Simulation summary

According to AM05, substitutional W on the Ta site (WTa) in TaLiNa$_2$S$_4$ [P-42m, #111] (on 1 of 4 sublattice sites) has a total magnetization of the cell of 1 Bohr magnetons and a largest local magnetic moment (spin contribution) of 0.586 Bohr magnetons. At the AM05 level, B substituting for Si (site 1 of 2) in keatite (SiO2) [P43212] (1 in 12) shows a total magnetization of the cell of 1 Bohr magnetons and a largest local magnetic moment (spin contribution) of 0.363 Bohr magnetons. According to DFT (PBEsol), a neutral K vacancy (VK) (site 2 of 2) in PbCdK$_2$O$_4$ [P2/m, #10] (32-atom supercell) has a total magnetization of the cell of 0.999 Bohr magnetons and a largest local magnetic moment (spin contribution) of 0.110 Bohr magnetons. At the r2SCAN meta-GGA level, a neutral Cl vacancy (VCl) in SnCs$_2$Cl$_2$I$_2$ [I4/mmm, #139] (35-atom supercell) shows a total magnetization of the cell of 0.998 Bohr magnetons and a largest local magnetic moment (spin contribution) of 0.173 Bohr magnetons. At the r2SCAN meta-GGA level, substitutional P on the Si site (PSi) (site 8 of 10) in SnGeSi$_{10}$ [Pmm2, #25] (on 1 of 20 sublattice sites) (remark: doubtful) shows a total magnetization of the cell of 0.132 Bohr magnetons and a largest local magnetic moment (spin contribution) of 0.017 Bohr magnetons. According to r2SCAN meta-GGA, substitutional Sb on the Cd site (SbCd) in rock-salt cadmium monosulfide [Fm-3m, #225] (25% Sb substitution) (remark: doubtful) has a total magnetization of the cell of 0.352 Bohr magnetons and a largest local magnetic moment (spin contribution) of 0.098 Bohr magnetons. At the PBEsol+D3(BJ) level, As substituting for O (site 1 of 4) in Sr3Sn2O7 [Cmcm] (1 in 28) shows a total magnetization of the cell of 1 Bohr magnetons and a largest local magnetic moment (spin contribution) of 0.641 Bohr magnetons. According to r2SCAN meta-GGA, Cd substituting for Fe in La2FeAlO6 [I4/m] (1 in 4) (remark: not the ground state) has a total magnetization of the cell of 14 Bohr magnetons and a largest local magnetic moment (spin contribution) of 4.006 Bohr magnetons. According to r2SCAN meta-GGA, Fe substituting for Ga in hexagonal InGaO3 [P63/mmc] (1 in 6) has a total magnetization of the cell of 4.998 Bohr magnetons and a largest local magnetic moment (spin contribution) of 4.077 Bohr magnetons. At the r2SCAN meta-GGA level, substitutional Na on the Mg site (NaMg) in wolframite-type magnesium wolframate (on 1 of 4 sublattice sites) shows a total magnetization of the cell of 1 Bohr magnetons and a largest local magnetic moment (spin contribution) of 0.412 Bohr magnetons. At the r2SCAN+rVV10 level, a neutral P-on-Ni antisite (PNi) in NiCs$_2$P$_2$S$_6$ [P2$_1$/c, #14] (44-atom supercell) shows a total magnetization of the cell of 5 Bohr magnetons and a largest local magnetic moment (spin contribution) of 1.461 Bohr magnetons. At the DFT (PBEsol) level, substitutional Bi on the Pd site (BiPd) in L12 Pd$_3$Fe [Pm-3m, #221] (on 1 of 24 sublattice sites) (remark: doubtful) shows a total magnetization of the cell of 32.94 Bohr magnetons. According to r2SCAN+D3(BJ)-ATM, substitutional F on the O site (FO) (site 1 of 3) in IrS$_2$O$_8$ [C2/m, #12] (on 1 of 24 sublattice sites) has a total magnetization of the cell of 2 Bohr magnetons and a largest local magnetic moment (spin contribution) of 0.421 Bohr magnetons. At the r2SCAN meta-GGA level, a neutral H interstitial defect (H$_{\mathrm{i}}$) in PbPdF$_6$ [R-3m, #166] (32-atom supercell) shows a total magnetization of the cell of 1 Bohr magnetons and a largest local magnetic moment (spin contribution) of 0.640 Bohr magnetons. According to HISS, a Cl substitutional on S (ClS) (3-fold site) in Chevrel-phase Mo6US8 (with 6.25% chlorine) has a total magnetization of the cell of 5.006 Bohr magnetons and a largest local magnetic moment (spin contribution) of 2.599 Bohr magnetons. At the r2SCAN meta-GGA level, substitutional N on the O site (NO) (4-fold site) in pyroxene MnNaGe$_2$O$_6$ (8.33% N substitution) shows a total magnetization of the cell of 7 Bohr magnetons and a largest local magnetic moment (spin contribution) of 3.457 Bohr magnetons. At the DFT (PBEsol) level, substitutional P on the O site (PO) (site 1 of 3) in titanite-type CaGe$_2$O$_5$ [C2/c, #15] (on 1 of 20 sublattice sites) shows a total magnetization of the cell of 1 Bohr magnetons and a largest local magnetic moment (spin contribution) of 0.429 Bohr magnetons. At the MS1 level, substitutional Pd on the Ga site (PdGa) in 3R-silver gallate (on 1 of 7 sublattice sites) shows a total magnetization of the cell of 0.926 Bohr magnetons and a largest local magnetic moment (spin contribution) of 0.532 Bohr magnetons. At the r2SCAN+D3(BJ)-ATM level, a neutral In vacancy (VIn) (site 2 of 2) in AlIn$_2$Sc$_4$N$_7$ [Cm, #8] (42-atom supercell) (remark: doubtful: the moment doesn't fit the electron count, so bands are partly filled on this k-mesh) shows a total magnetization of the cell of 2.259 Bohr magnetons and a largest local magnetic moment (spin contribution) of 0.461 Bohr magnetons. According to HSE12, substitutional Ge on the Si site (GeSi) in Mn$_2$WSi [P4/mmm, #123] (on 1 of 8 sublattice sites) (remark: doubtful) has a total magnetization of the cell of 0.000 Bohr magnetons. At the vdW-DF2 level, substitutional Ta on the Mo site (TaMo) (site 2 of 2) in MoCa$_3$O$_6$ [R-3, #148] (on 1 of 4 sublattice sites) shows a total magnetization of the cell of 0.999 Bohr magnetons and a largest local magnetic moment (spin contribution) of 0.110 Bohr magnetons. At the DFT-LDA level, substitutional Bi on the Si site (BiSi) in InSiTe$_3$ [P-31m, #162] (25% Bi substitution) (remark: doubtful: the moment doesn't fit the electron count, so bands are partly filled on this k-mesh) shows a total magnetization of the cell of 0.679 Bohr magnetons and a largest local magnetic moment (spin contribution) of 0.111 Bohr magnetons. At the r2SCAN meta-GGA level, a neutral Cd vacancy (VCd) in Cd$_2$Cs$_2$SPo$_2$ [C2/m, #12] (28-atom supercell) (remark: doubtful: the moment doesn't fit the electron count, so bands are partly filled on this k-mesh) shows a total magnetization of the cell of 0.668 Bohr magnetons and a largest local magnetic moment (spin contribution) of 0.159 Bohr magnetons. At the r2SCAN+D3(BJ)-ATM level, substitutional vanadium on the Hg site in stannite-type HgCu$_2$GeS$_4$ (on 1 of 5 sublattice sites) (remark: doubtful: the run may have ended in a false, metastable or unconverged electronic or spin state) shows a total magnetization of the cell of 2.926 Bohr magnetons and a largest local magnetic moment (spin contribution) of 2.328 Bohr magnetons. According to DFT (PBEsol), substitutional Zn on the Al site (ZnAl) (site 2 of 2) in Al$_2$In$_3$Sc$_3$N$_8$ [P3m1, #156] (on 1 of 4 sublattice sites) has a total magnetization of the cell of 1 Bohr magnetons and a largest local magnetic moment (spin contribution) of 0.190 Bohr magnetons. At the LDA+U level, a neutral F vacancy (VF) (site 5 of 6) in a sheet of MnAs$_2$F$_{12}$ (45-atom supercell) shows a total magnetization of the cell of 14 Bohr magnetons and a largest local magnetic moment (spin contribution) of 4.554 Bohr magnetons. At the DFT (PBEsol) level, substitutional Si on the Ge site (SiGe) (4-fold site) in IrCeGe$_3$ [I4mm, #107] (on 1 of 15 sublattice sites) shows a total magnetization of the cell of 2.443 Bohr magnetons and a largest local magnetic moment (spin contribution) of 0.461 Bohr magnetons. According to HLE17, a neutral P vacancy (VP) (site 2 of 2) in Mg$_2$NaKP$_2$ [P4mm, #99] (24-atom supercell) (remark: doubtful) has a total magnetization of the cell of 1 Bohr magnetons. According to DFT (PBEsol), O substituting for N in a sheet of AlB2N3 (8.33% O) (remark: doubtful: the moment doesn't fit the electron count, so bands are partly filled on this k-mesh) has a total magnetization of the cell of 0.621 Bohr magnetons and a largest local magnetic moment (spin contribution) of 0.013 Bohr magnetons. At the r2SCAN-L level, substitutional Cd on the Cu site (CdCu) in copper(II) metasilicate [Pmma, #51] (on 1 of 8 sublattice sites) (remark: not the ground state) shows a total magnetization of the cell of 7 Bohr magnetons and a largest local magnetic moment (spin contribution) of 0.673 Bohr magnetons. According to r2SCAN+rVV10, substitutional Re on the Al site (ReAl) in manganese aluminum [Pm-3m, #221] (on 1 of 16 sublattice sites) (remark: doubtful) has a total magnetization of the cell of 52.45 Bohr magnetons. At the DFT-LDA level, a neutral Cd vacancy (VCd) (site 2 of 5) in Zn$_2$Cd$_5$S$_6$Se [R3m, #160] (42-atom supercell) (remark: doubtful: the moment doesn't fit the electron count, so bands are partly filled on this k-mesh) shows a total magnetization of the cell of 0.657 Bohr magnetons and a largest local magnetic moment (spin contribution) of 0.147 Bohr magnetons.